Calculated properties

## YIn2AlN4 (Pmm2)
DFT-HSE06 results
calculated band gap: 1.9 eV

## L21 InAg$_2$La
PBEsol+SOC results
density of states within about 0.4 eV of the Fermi level: 0.456 states/eV per atom

## GaNa$_3$P$_2$O$_8$ (C2/m)
DFT-HSE06 results
calculated smallest direct gap: 6.428 eV

## chalcopyrite InAuTe$_2$
DFT-PBEsol results
remark: without LO-TO splitting
top optical phonon: 165 cm⁻¹

## PdNi$_3$V$_2$ (Pmm2)
DFT-PBEsol results
energy of formation: -0.3 eV per atom

## W5Ti3 (P-4m2)
DFT-HSE06 results
calculated band gap: 0.0 eV

## SnHf$_2$Mg (P4/mmm)
WC results
density of states within about 0.2 eV of the Fermi level: 0.795 states/eV per atom
mean Fermi velocity: 4.296 10⁵ m/s

## RuWNbC (P-6m2)
DFT-PBEsol results
elastic constant C33: 533.5 GPa
elastic constant C44: 86.71 GPa
Poisson's ratio (Hill average): 0.314
longitudinal speed of sound in a polycrystal: 6.086 km/s
transverse speed of sound in a polycrystal: 3.172 km/s
elastic Debye temperature: 448.1 K

## SnAlAg$_2$Ba (Imm2)
PET-OMat-S (machine-learned potential) results
shear modulus (Hill average): 15.37 GPa
Young's modulus (Hill average): 41.38 GPa
Poisson's ratio (Hill average): 0.346
longitudinal speed of sound in a polycrystal: 3.208 km/s
transverse speed of sound in a polycrystal: 1.556 km/s
elastic Debye temperature: 175.5 K

## Cs2SeSO5 (P1)
DD-r²SCANH results
calculated band gap: 7.6 eV

## CGe$_2$Si$_5$ (I-42m), +1.5% [110]/[001] shear strain
DFT-PBEsol results
remark: without LO-TO splitting
top optical phonon: 668 cm⁻¹

## brownmillerite In$_2$Sr$_2$O$_5$ (Ima2)
DFT-r2SCAN results
longest distance from In to its first shell of neighbours: 2.261 Å

## Al$_3$GdLa$_2$Te$_6$ (P1)
DFT-PBEsol results
longitudinal speed of sound in a polycrystal: 3.995 km/s
transverse speed of sound in a polycrystal: 2.361 km/s
elastic Debye temperature: 258.4 K

## RhFe$_2$ (Fd-3m)
SevenNet-l3i5 (machine-learned potential) results
remark: without LO-TO splitting
top optical phonon: 462 cm⁻¹

## SnAl$_2$ZnSb$_4$ (I-42m)
DFT-r2SCAN results
remark: without LO-TO splitting
top optical phonon: 319 cm⁻¹

## AgK$_3$Te (P6$_3$/m)
DFT-PBEsol results
volume: 38 Å³ per atom

## RuIr$_7$ (P-6m2)
DFT (LDA) results
density of states within about 0.4 eV of the Fermi level: 1.155 states/eV per atom

## MoNa$_3$O$_3$F$_3$ (R3), -1.5% (0001) biaxial strain
DFT-r2SCAN results
strain normal to the (0001) plane: 1.413 %

## ScHf$_2$N (P6$_3$/mmc)
DFT-PBEsol results
bulk modulus: 126 GPa

## SnCd$_4$SiO$_8$ (I-4), with the lattice vectors of Zn$_4$SnSiO$_8$
DFT-r2SCAN results
lowest optical phonon at the zone centre (negative if imaginary): 17.06 cm⁻¹

## MgSF (C2/m)
DFT-r2SCAN results
energy of formation: -2.3 eV per atom

## Ru2O5 (C2/m)
DFT-PBEsol results
density of states within about 0.2 eV of the Fermi level: 0.391 states/eV per atom
shear modulus (Hill average): 52.95 GPa
Young's modulus (Hill average): 140.2 GPa
Poisson's ratio (Hill average): 0.324
longitudinal speed of sound in a polycrystal: 6.175 km/s
transverse speed of sound in a polycrystal: 3.153 km/s

## alpha-Ti
DFT-r2SCAN results
density of states within about 0.4 eV of the Fermi level: 1.137 states/eV per atom

## Al$_3$GaAs$_4$ (P-43m), +1.5% (001) biaxial strain
GFN1-xTB (tight binding) results
volume: 22 Å³ per atom